{"compound": "hydroxylated wurtzite ZnO(0001) surface with 5.6 OH per nm² in bridge sites", "system": "O atom (bonded to C, and to Zn of the surface) of intact adsorbed acetic acid, coverage 0.92 × 10¹⁴ cm⁻²", "method": "r2SCAN ΔSCF on r2SCAN+rVV10 geometries", "remark": "the slab has an unscreened polarization field; at best metastable, as a reacted form is lower; a bond of the surface opens", "final-state (screening) part of the O 1s shift (relative to the substrate's own line) [eV]": 1.17}